Calculated properties

With r²SCAN, we obtain for Sc2GeSiO7 (space group Cm, no. 8) a lowest optical-branch frequency at the BZ center (negative for an imaginary mode) of 106.5 cm^-1, a one-third of the trace of the high-frequency dielectric tensor of 3.448 and a static refractive index n(0) averaged over directions of 1.857. Calculations on Ta2LuCs2O8 (space group P4/mmm, no. 123) with PBE yield a volume of 18 A^3/atom. With HSE06, we obtain for Al4Ga4N5P3 (space group Pm, no. 6) (-0.75% axial strain in the [001] direction) (remark: doubtful: the step to a band edge, which was taken from another method's bands, may not hold here) a computed band gap of 0.0 eV. Calculations on Zr2CoNiIn (space group Cmmm) with PBEsol yield a computed band gap of 0.0 eV. Calculations on marcasite RuP2 (+3% biaxial (100) strain at constant perpendicular cell length) with PBEsol yield a computed band gap of 0.5 eV. In experiments on unstrained RuP2 (Pnnm), the optical gap is 0.8 eV (single crystal, 298 K, contains 0.85 wt% Sn from flux, optical absorption edge). Calculations on AlIn3P2As2 (space group R3m, no. 160) (-1.5% axial strain in the [1-100] direction) with PBE (remark: doubtful: the gap is so narrow that the bands may be inverted) yield a direction-averaged hole mass m_h (harmonic mean) of 0.081 m_0. With LDA, we obtain for In2GaNAs2 (space group P3m1) (remark: doubtful: it includes the strain energy of another functional's geometry) a ΔH_f of 0.0 eV atom⁻¹. Calculations on SnBi2Se4 (space group Fmmm) with PBEsol yield a density of electronic states g(E) within roughly 0.4 eV on either side of the Fermi level of 0.291 states/eV per atom and an energy difference ΔE with respect to the I-4m2 ordered configuration of 32.59 meV/atom. With PBEsol, we obtain for a 2D sheet of AgBP2S6 (both in-plane lattice constants changed by -1.5%) an electron affinity (EA) of 4.5 eV. Calculations on Ag3LiO2 (space group Pn-3m, no. 224) with MACE-MPA-0 (machine-learned potential) yield a ΔH_f of -0.3 eV atom⁻¹. Calculations on ZnSiN2 (space group R3m, no. 160) (-2.25% axial strain in the [11-20] direction) with PBE yield an E_strain of 4.105 meV/atom and a stress along the uniaxial loading direction (positive for tension) of -5.747 GPa. With MACE-MPA-0 (machine-learned potential), we obtain for Sn6In3PdAu2 (space group Cm, no. 8) (remark: without LO-TO splitting) a maximum zone-center phonon frequency (no LO-TO splitting) of 148 cm^-1.